DFT results

Formula  Space group  Functional  Result
palmierite-type Ba₃Nb₂O₈  -  HSE06  calculated minimum direct energy gap 6.23 eV; calculated energy gap including spin-orbit interaction 6.14 eV; crystal density 5.30 g/cm^3; energy above the convex hull of competing phases 8 meV per atom
tetragonal CrZrSbO₆  P4₂nm, No. 102  HSE06  calculated minimum direct energy gap 4.30 eV; crystal density 5.83 g/cm^3; energy above the convex hull of competing phases 38 meV per atom